DFT results

CuPd6Mg5 (space group Immm) / r2SCAN meta-GGA (remark: elastically unstable) / elastic constant (C11) 192 GPa / elastic constant (C12) 92.7 GPa / elastic constant (C13) 49.8 GPa / elastic constant (C22) 160 GPa / elastic constant (C23) 92.2 GPa / elastic constant (C33) 192 GPa